First-principles data

Compound & Symmetry & Theory & Refractive index at 589 nm (nearly perpendicular to the ac plane) & Refractive index at 589 nm (at 8° from a) & Refractive index at 589 nm (at 4° from c) \\
\hline
C5H10N2S5 & P-1 & r2SCAN+rVV10 shifted to the HSE06 gap & 1.73 & 1.99 & 2.27 \\